{"compound": "CaYCuTe3", "space_group": "P21/m", "method": "r2SCAN+rVV10", "single-axis rms displacement u_rms (Ca, 0 K) [Å]": 0.057, "single-axis rms displacement u_rms (Y, 0 K) [Å]": 0.042, "single-axis rms displacement u_rms (Cu, 0 K) [Å]": 0.057, "single-axis rms displacement u_rms (Te, 0 K) [Å]": 0.040}
{"compound": "monoclinic Tl2CS3 (thallium(I) trithiocarbonate)", "space_group": "C2/c", "method": "r2SCAN+rVV10", "single-axis rms displacement u_rms (Tl, 0 K) [Å]": 0.049, "single-axis rms displacement u_rms (C, 0 K) [Å]": 0.062, "single-axis rms displacement u_rms (S, 0 K) [Å]": 0.064}
{"compound": "monoclinic Fe3H6NaO14S2", "space_group": "C2", "method": "r2SCAN+U", "single-axis rms displacement u_rms (Na, 0 K) [Å]": 0.108, "single-axis rms displacement u_rms (Fe, 0 K) [Å]": 0.042, "single-axis rms displacement u_rms (H, 0 K) [Å]": 0.134, "single-axis rms displacement u_rms (S, 0 K) [Å]": 0.042, "single-axis rms displacement u_rms (O, 0 K) [Å]": 0.062}
{"compound": "triclinic VO(SeO3)·H2O", "space_group": "P-1", "method": "r2SCAN+U+rVV10", "single-axis rms displacement u_rms (V, 0 K) [Å]": 0.041, "single-axis rms displacement u_rms (H, 0 K) [Å]": 0.160, "single-axis rms displacement u_rms (Se, 0 K) [Å]": 0.038, "single-axis rms displacement u_rms (O, 0 K) [Å]": 0.064}
{"compound": "rhombohedral AlCr3S8Zn2", "space_group": "R-3m", "method": "r2SCAN meta-GGA", "single-axis rms displacement u_rms (Zn, 0 K) [Å]": 0.045, "single-axis rms displacement u_rms (Al, 0 K) [Å]": 0.051, "single-axis rms displacement u_rms (Cr, 0 K) [Å]": 0.041, "single-axis rms displacement u_rms (S, 0 K) [Å]": 0.047}
{"compound": "paralstonite barium calcium carbonate", "method": "r2SCAN meta-GGA", "single-axis rms displacement u_rms (Ba, 0 K) [Å]": 0.037, "single-axis rms displacement u_rms (Ca, 0 K) [Å]": 0.049, "single-axis rms displacement u_rms (C, 0 K) [Å]": 0.053, "single-axis rms displacement u_rms (O, 0 K) [Å]": 0.065}
{"compound": "monoclinic BaMnS6Si2", "space_group": "C2/c", "method": "r2SCAN meta-GGA", "single-axis rms displacement u_rms (Ba, 0 K) [Å]": 0.044, "single-axis rms displacement u_rms (Mn, 0 K) [Å]": 0.055, "single-axis rms displacement u_rms (Si, 0 K) [Å]": 0.049, "single-axis rms displacement u_rms (S, 0 K) [Å]": 0.055}
{"compound": "tetragonal La2MgO2Se2", "space_group": "P-4m2", "method": "r2SCAN meta-GGA", "single-axis rms displacement u_rms (La, 0 K) [Å]": 0.033, "single-axis rms displacement u_rms (Mg, 0 K) [Å]": 0.059, "single-axis rms displacement u_rms (O, 0 K) [Å]": 0.056, "single-axis rms displacement u_rms (Se, 0 K) [Å]": 0.045}
{"compound": "hexagonal AuGeLa", "space_group": "P63mc", "method": "r2SCAN meta-GGA", "single-axis rms displacement u_rms (La, 0 K) [Å]": 0.037, "single-axis rms displacement u_rms (Au, 0 K) [Å]": 0.035, "single-axis rms displacement u_rms (Ge, 0 K) [Å]": 0.044}
{"compound": "tetragonal CoF6MnNi", "space_group": "P42nm", "method": "r2SCAN+U", "single-axis rms displacement u_rms (Ni, 0 K) [Å]": 0.041, "single-axis rms displacement u_rms (Co, 0 K) [Å]": 0.041, "single-axis rms displacement u_rms (Mn, 0 K) [Å]": 0.044, "single-axis rms displacement u_rms (F, 0 K) [Å]": 0.063}
{"compound": "tetragonal H4K2Mg", "space_group": "I4/mmm", "method": "r2SCAN meta-GGA", "single-axis rms displacement u_rms (K, 0 K) [Å]": 0.062, "single-axis rms displacement u_rms (Mg, 0 K) [Å]": 0.059, "single-axis rms displacement u_rms (H, 0 K) [Å]": 0.152}
{"compound": "orthorhombic CoCO3 (cobalt(II) carbonate)", "space_group": "Pnma", "method": "r2SCAN+U", "single-axis rms displacement u_rms (Co, 0 K) [Å]": 0.042, "single-axis rms displacement u_rms (C, 0 K) [Å]": 0.049, "single-axis rms displacement u_rms (O, 0 K) [Å]": 0.057}
{"compound": "cubic Mg(NO3)2 (magnesium nitrate)", "space_group": "Pa-3", "method": "r2SCAN meta-GGA", "single-axis rms displacement u_rms (Mg, 0 K) [Å]": 0.057, "single-axis rms displacement u_rms (N, 0 K) [Å]": 0.055, "single-axis rms displacement u_rms (O, 0 K) [Å]": 0.070}
{"compound": "L12 FePt3", "space_group": "Pm-3m", "method": "r2SCAN meta-GGA", "single-axis rms displacement u_rms (Fe, 0 K) [Å]": 0.043, "single-axis rms displacement u_rms (Pt, 0 K) [Å]": 0.029}
{"compound": "orthorhombic Ga (gallium)", "space_group": "Cmcm", "method": "r2SCAN meta-GGA", "single-axis rms displacement u_rms (Ga, 0 K) [Å]": 0.058}
{"compound": "monoclinic Na3ScSe6Y2", "space_group": "C2/m", "method": "r2SCAN+rVV10", "single-axis rms displacement u_rms (Na, 0 K) [Å]": 0.072, "single-axis rms displacement u_rms (Y, 0 K) [Å]": 0.041, "single-axis rms displacement u_rms (Sc, 0 K) [Å]": 0.048, "single-axis rms displacement u_rms (Se, 0 K) [Å]": 0.043}
{"compound": "rhombohedral GeMnNi2O6", "space_group": "R3", "method": "r2SCAN+U", "single-axis rms displacement u_rms (Ni, 0 K) [Å]": 0.037, "single-axis rms displacement u_rms (Mn, 0 K) [Å]": 0.033, "single-axis rms displacement u_rms (Ge, 0 K) [Å]": 0.033, "single-axis rms displacement u_rms (O, 0 K) [Å]": 0.050}
{"compound": "Ba2ScO3F", "space_group": "I4mm", "method": "r2SCAN meta-GGA", "single-axis rms displacement u_rms (Ba, 0 K) [Å]": 0.036, "single-axis rms displacement u_rms (Sc, 0 K) [Å]": 0.040, "single-axis rms displacement u_rms (O, 0 K) [Å]": 0.063, "single-axis rms displacement u_rms (F, 0 K) [Å]": 0.072}
{"compound": "Hg3AsSe4Br", "space_group": "P63mc", "method": "r2SCAN+rVV10", "single-axis rms displacement u_rms (Hg, 0 K) [Å]": 0.047, "single-axis rms displacement u_rms (As, 0 K) [Å]": 0.046, "single-axis rms displacement u_rms (Se, 0 K) [Å]": 0.046, "single-axis rms displacement u_rms (Br, 0 K) [Å]": 0.056}
{"compound": "tetragonal LaAgOS (lanthanum silver oxysulfide)", "space_group": "P4/nmm", "method": "r2SCAN meta-GGA", "single-axis rms displacement u_rms (Ag, 0 K) [Å]": 0.052, "single-axis rms displacement u_rms (La, 0 K) [Å]": 0.034, "single-axis rms displacement u_rms (O, 0 K) [Å]": 0.057, "single-axis rms displacement u_rms (S, 0 K) [Å]": 0.055}
{"compound": "SrGeOSe2", "space_group": "P212121", "method": "r2SCAN meta-GGA", "single-axis rms displacement u_rms (Sr, 0 K) [Å]": 0.049, "single-axis rms displacement u_rms (Ge, 0 K) [Å]": 0.040, "single-axis rms displacement u_rms (O, 0 K) [Å]": 0.059, "single-axis rms displacement u_rms (Se, 0 K) [Å]": 0.048}
{"compound": "La2PN", "space_group": "P2/c", "method": "r2SCAN meta-GGA", "single-axis rms displacement u_rms (La, 0 K) [Å]": 0.036, "single-axis rms displacement u_rms (P, 0 K) [Å]": 0.052, "single-axis rms displacement u_rms (N, 0 K) [Å]": 0.065}
{"compound": "LuAu2", "space_group": "I4/mmm", "method": "r2SCAN meta-GGA", "single-axis rms displacement u_rms (Lu, 0 K) [Å]": 0.032, "single-axis rms displacement u_rms (Au, 0 K) [Å]": 0.034}
{"compound": "NiCoRhO4", "space_group": "P4122", "method": "r2SCAN+U", "single-axis rms displacement u_rms (Ni, 0 K) [Å]": 0.038, "single-axis rms displacement u_rms (Co, 0 K) [Å]": 0.040, "single-axis rms displacement u_rms (Rh, 0 K) [Å]": 0.030, "single-axis rms displacement u_rms (O, 0 K) [Å]": 0.053}
{"compound": "half-Heusler titanium nickel tin", "method": "r2SCAN meta-GGA", "single-axis rms displacement u_rms (Ti, 0 K) [Å]": 0.041, "single-axis rms displacement u_rms (Ni, 0 K) [Å]": 0.039, "single-axis rms displacement u_rms (Sn, 0 K) [Å]": 0.033}
{"compound": "hexagonal As2BaCa", "space_group": "P-6m2", "method": "r2SCAN+rVV10", "single-axis rms displacement u_rms (Ba, 0 K) [Å]": 0.040, "single-axis rms displacement u_rms (Ca, 0 K) [Å]": 0.052, "single-axis rms displacement u_rms (As, 0 K) [Å]": 0.046}
{"compound": "rhombohedral Ag2Cr3NiSe8", "space_group": "R-3m", "method": "r2SCAN meta-GGA", "single-axis rms displacement u_rms (Ag, 0 K) [Å]": 0.044, "single-axis rms displacement u_rms (Ni, 0 K) [Å]": 0.042, "single-axis rms displacement u_rms (Cr, 0 K) [Å]": 0.045, "single-axis rms displacement u_rms (Se, 0 K) [Å]": 0.042}
{"compound": "BaNi2Ge", "space_group": "Pmmn", "method": "r2SCAN meta-GGA", "single-axis rms displacement u_rms (Ba, 0 K) [Å]": 0.043, "single-axis rms displacement u_rms (Ni, 0 K) [Å]": 0.045, "single-axis rms displacement u_rms (Ge, 0 K) [Å]": 0.042}
{"compound": "tetragonal O4RhSb", "space_group": "I41md", "method": "r2SCAN meta-GGA", "single-axis rms displacement u_rms (Rh, 0 K) [Å]": 0.028, "single-axis rms displacement u_rms (Sb, 0 K) [Å]": 0.027, "single-axis rms displacement u_rms (O, 0 K) [Å]": 0.054}
{"compound": "rhombohedral Cu3S3TaTe", "space_group": "R3m", "method": "r2SCAN meta-GGA", "single-axis rms displacement u_rms (Cu, 0 K) [Å]": 0.051, "single-axis rms displacement u_rms (Ta, 0 K) [Å]": 0.030, "single-axis rms displacement u_rms (Te, 0 K) [Å]": 0.038, "single-axis rms displacement u_rms (S, 0 K) [Å]": 0.050}
{"compound": "monoclinic GeSSe", "space_group": "P21/c", "method": "r2SCAN+rVV10", "single-axis rms displacement u_rms (Ge, 0 K) [Å]": 0.045, "single-axis rms displacement u_rms (Se, 0 K) [Å]": 0.050, "single-axis rms displacement u_rms (S, 0 K) [Å]": 0.058}
{"compound": "orthorhombic CaTaO2N (calcium tantalum oxynitride)", "space_group": "Pmc21", "method": "r2SCAN meta-GGA", "single-axis rms displacement u_rms (Ca, 0 K) [Å]": 0.049, "single-axis rms displacement u_rms (Ta, 0 K) [Å]": 0.027, "single-axis rms displacement u_rms (O, 0 K) [Å]": 0.057, "single-axis rms displacement u_rms (N, 0 K) [Å]": 0.055}